Simulation summary

- SrV₂MoO₈ (space group C2/m), (010) plane strained biaxially by -2.25%: PBEsol+DMFT largest lasting moment of a d shell in the paramagnet 1.417 μB, largest instantaneous moment of a d shell 1.972 μB
- W2TiSe6 (space group P-6m2): PBEsol+DMFT largest lasting moment of a d shell in the paramagnet 0.050 μB, largest instantaneous moment of a d shell 1.490 μB, mass enhancement of the quasiparticles 1.071
- Rh7Ni2 (space group P-31m): PBEsol+DMFT largest lasting moment of a d shell in the paramagnet 0.245 μB, largest instantaneous moment of a d shell 1.312 μB, mass enhancement of the quasiparticles 1.415
- PdCo₂Pt₅Ni₂ (space group P2/m), +1% axial strain in the [100] direction: PBEsol+DMFT largest lasting moment of a d shell in the paramagnet 1.455 μB, largest instantaneous moment of a d shell 1.873 μB, mass enhancement of the quasiparticles 2.478
- NaLaNiCuAs₂ (space group P6̄m2), (0001) plane strained biaxially by +0.8%: PBEsol+DMFT largest lasting moment of a d shell in the paramagnet 0.151 μB, largest instantaneous moment of a d shell 0.999 μB, mass enhancement of the quasiparticles 1.330
- Cs2InCrCl6 (space group Fm-3m): PBEsol+DMFT (remark: not the ground state) largest lasting moment of a d shell in the paramagnet 3.151 μB, largest instantaneous moment of a d shell 3.312 μB
- FeCo5Mg2 (space group I4/mmm): PBEsol+DMFT largest lasting moment of a d shell in the paramagnet 2.192 μB, largest instantaneous moment of a d shell 2.528 μB
- Zr₄CrFe₃ (space group P4/mmm), cell parameters taken from Ti₄CrFe₃: PBEsol+DMFT largest lasting moment of a d shell in the paramagnet 0.535 μB, largest instantaneous moment of a d shell 1.960 μB, mass enhancement of the quasiparticles 1.337
- MnAl (space group P4/mmm), -2.25% strain along [001], no Poisson relaxation: PBEsol+DMFT largest lasting moment of a d shell in the paramagnet 2.163 μB, largest instantaneous moment of a d shell 2.690 μB
- HfPdHg₂ (space group P4/mmm): PBEsol+DMFT largest lasting moment of a d shell in the paramagnet 0.017 μB, largest instantaneous moment of a d shell 0.709 μB, mass enhancement of the quasiparticles 1.006
- Mn₄Fe₃Pd (space group Fmmm): PBEsol+DMFT largest lasting moment of a d shell in the paramagnet 2.689 μB, largest instantaneous moment of a d shell 3.112 μB
- Ag₂MnGeSe₄ (space group I4̄2m): PBEsol+DMFT largest lasting moment of a d shell in the paramagnet 4.802 μB, largest instantaneous moment of a d shell 4.823 μB
- Os₄FeGa₅ (space group P4/mmm): PBEsol+DMFT largest lasting moment of a d shell in the paramagnet 1.328 μB, largest instantaneous moment of a d shell 2.083 μB, mass enhancement of the quasiparticles 1.691
- Fe₅Co₂ (space group C2/m), +3% axial strain in the [010] direction: PBEsol+DMFT largest lasting moment of a d shell in the paramagnet 1.985 μB, largest instantaneous moment of a d shell 2.448 μB
- RuPt₂AgCu₄ (space group R3̄m): PBEsol+DMFT largest lasting moment of a d shell in the paramagnet 0.848 μB, largest instantaneous moment of a d shell 1.699 μB, mass enhancement of the quasiparticles 1.452
- Li2TaNbO6 (space group R3): PBEsol+DMFT largest lasting moment of a d shell in the paramagnet 0.020 μB, largest instantaneous moment of a d shell 1.360 μB
- CoTe (space group P4/nmm): PBEsol+DMFT largest lasting moment of a d shell in the paramagnet 0.350 μB, largest instantaneous moment of a d shell 1.496 μB, mass enhancement of the quasiparticles 1.525
- Sr3Cu2O5 (space group Cmmm): PBEsol+DMFT largest lasting moment of a d shell in the paramagnet 0.248 μB, largest instantaneous moment of a d shell 0.769 μB, mass enhancement of the quasiparticles 1.978
- CaMgCo₄ (space group F4̄3m), +1.5% axial strain in the [001] direction: PBEsol+DMFT largest lasting moment of a d shell in the paramagnet 0.702 μB, largest instantaneous moment of a d shell 1.520 μB, mass enhancement of the quasiparticles 2.414
- ordered Hf₀.₅Ti₀.₅Au (space group C2/m): PBEsol+DMFT largest lasting moment of a d shell in the paramagnet 0.921 μB, largest instantaneous moment of a d shell 1.825 μB, mass enhancement of the quasiparticles 1.815
- MgMn2Zn3S2Se4 (space group Cm): PBEsol+DMFT largest lasting moment of a d shell in the paramagnet 4.808 μB, largest instantaneous moment of a d shell 4.828 μB
- TaTiN (space group P4/nmm): PBEsol+DMFT largest lasting moment of a d shell in the paramagnet 0.247 μB, largest instantaneous moment of a d shell 1.621 μB, mass enhancement of the quasiparticles 1.179
- Mg₂CrTaN₄ (space group P2/m), +1.5% strain along [100], no Poisson relaxation: PBEsol+DMFT largest lasting moment of a d shell in the paramagnet 2.859 μB, largest instantaneous moment of a d shell 3.080 μB
- MgTi₂O₄ (space group Cmcm): PBEsol+DMFT largest lasting moment of a d shell in the paramagnet 0.209 μB, largest instantaneous moment of a d shell 1.342 μB, mass enhancement of the quasiparticles 1.432